Simulation summary

Al₂BN₂As [#156]
functional: GGA-PBEsol
electronic density of states near the Fermi level (within about 0.4 eV): 0.100 states/eV per atom

La₆GeTe₃S₂ [#12], +1.2% uniaxial strain parallel to [010]
functional: GGA-PBEsol
electronic density of states near the Fermi level (within about 0.4 eV): 0.482 states/eV per atom
E_strain: 0.889 meV per atom
uniaxial stress (tension positive): 0.774 GPa

TiW₃S₈ [#187]
functional: HSE06+D3(BJ)
electronic density of states near the Fermi level (within about 0.4 eV): 0.091 states/eV per atom

CaZn7O12 [Im-3]
functional: GGA-PBEsol
electronic density of states near the Fermi level (within about 0.4 eV): 0.839 states/eV per atom

W₃TaSe₅Te₃ [#156]
functional: GGA-PBEsol
electronic density of states near the Fermi level (within about 0.4 eV): 0.506 states/eV per atom

AlRe₈Ti₃ [#156], (0001) in-plane biaxial strain of -3%
functional: r²SCAN
remark: doubtful: the average over energy may be far from the value at the Fermi level itself, and can even change the other way
electronic density of states near the Fermi level (within about 0.4 eV): 0.727 states/eV per atom

Fe₆UGe₆ [#191]
functional: PBEsol+SOC
electronic density of states near the Fermi level (within about 0.4 eV): 1.296 states/eV per atom
largest local magnetic moment (spin contribution): 1.394 Bohr magnetons
magnitude of the largest atomic orbital magnetic moment: 0.435 Bohr magnetons

Ga₂B₄N₅Sb [#156]
functional: r²SCAN+rVV10
electronic density of states near the Fermi level (within about 0.4 eV): 0.174 states/eV per atom

Ru₂SrGeAs [#42], Fmm2 ordering
functional: DFT-LDA
electronic density of states near the Fermi level (within about 0.4 eV): 0.476 states/eV per atom

Mo3RuIrPt [Amm2], at 12 GPa
functional: GGA-PBEsol
electronic density of states near the Fermi level (within about 0.4 eV): 0.743 states/eV per atom

Ga₄ZnLiCo₆ [#139], +1% (100) biaxial strain, out-of-plane dimension fixed
functional: SG4
electronic density of states near the Fermi level (within about 0.4 eV): 0.931 states/eV per atom

Ir₂Ru₄Ti₃Hf₃ [#123]
functional: r²SCAN+rVV10
electronic density of states near the Fermi level (within about 0.4 eV): 0.656 states/eV per atom

ZrV₄S₁₀ [#164], -3% (0001) biaxial strain, out-of-plane dimension fixed
functional: r²SCAN+rVV10
electronic density of states near the Fermi level (within about 0.4 eV): 0.450 states/eV per atom
spin polarization around the Fermi energy: 65.03 %
largest local magnetic moment (spin contribution): 1.152 Bohr magnetons
E_strain: 20.95 meV per atom
mean in-plane stress (negative in compression): -5.985 GPa

Ni₂PtCoSi₄ [#107], I4mm configuration, 20% heteroatomic pairs
functional: optB86b-vdW
electronic density of states near the Fermi level (within about 0.4 eV): 0.368 states/eV per atom

Hf11Ru [Immm]
functional: SOGGA
electronic density of states near the Fermi level (within about 0.4 eV): 1.045 states/eV per atom

D0c AlPt₃
functional: r²SCAN
electronic density of states near the Fermi level (within about 0.4 eV): 0.488 states/eV per atom